Calculated properties

crystal & symmetry & case & functional & remark & highest zone-center phonon [cm-1] \\
\hline
Al$_3$Ti$_5$ & I4/mcm & - & EAM (force field) & without LO-TO splitting & 385 \\
Nb$_5$Sb & Cmmm & - & PET-OMat-S (machine-learned potential) & without LO-TO splitting & 235 \\
BaCuO$_2$ & Cmmm & - & HSE & without LO-TO splitting & 521 \\
C$_7$H$_4$Br$_2$S & P2$_1$/m & - & rVV10 & without LO-TO splitting & 3108 \\
Cd2Zn5Te7 & R3m & - & bond-order (force field) & without LO-TO splitting & 233 \\
FeCu & P4/mmm & - & EAM (force field) & without LO-TO splitting & 267 \\
ordered Mg$_{0.2}$Cd$_{0.8}$Se & I-4 & - & GGA-PBEsol & without LO-TO splitting & 274 \\
Ta7Fe & Im-3m & - & HSE & without LO-TO splitting & 199 \\
CdHfNbC & P2/m & - & HSE & without LO-TO splitting & 662 \\
Ag$_{12}$SnZn$_3$ & P4/mmm & - & PET-OMAD-S (machine-learned potential) & without LO-TO splitting & 177 \\
Co$_3$FeSc$_2$ & R-3m & - & MACE-MPA-0 (machine-learned potential) & without LO-TO splitting & 291 \\
AlS$_3$Y$_4$ & I4/mmm & - & GGA-PBEsol & without LO-TO splitting & 339 \\
O$_4$PbSi & F-43m & keeping the SnSiO$_4$ lattice & GGA-PBEsol & without LO-TO splitting & 1157 \\
Cd$_2$P$_4$Sr$_3$ & C2/m & - & PET-MAD-S 1.6 (machine-learned potential) & without LO-TO splitting & 389 \\
Ag$_2$BiGaSe$_4$ & C2/m & - & PET-OMat-S (machine-learned potential) & without LO-TO splitting & 166 \\
LiNi2 & Fd-3m & - & DFT-LDA & without LO-TO splitting & 436 \\
Cd4HgO5 & I4/m & - & SevenNet-0 (machine-learned potential) & without LO-TO splitting & 342 \\
AgF$_6$Pt & R-3 & - & PET-MAD-S 1.6 (machine-learned potential) & without LO-TO splitting & 579 \\
Ir$_2$LaZn$_2$ & I4/mmm & - & N12 & without LO-TO splitting & 200 \\
Cr$_5$Fe & Cmmm & - & PET-OMat-S (machine-learned potential) & without LO-TO splitting & 307 \\
Cr$_2$F$_7$K & Cmmm & - & GGA-PBEsol & not the ground state; without LO-TO splitting & 525 \\
CrFe$_2$MoTi$_4$ & P4/mmm & - & PET-OMat-S (machine-learned potential) & without LO-TO splitting & 321 \\
Al$_5$Co$_2$Ni & R-3m & - & MEAM (force field) & without LO-TO splitting & 309 \\
Pt$_3$Ti$_2$ & Cmcm & - & PET-MAD-S 1.6 (machine-learned potential) & without LO-TO splitting & 277 \\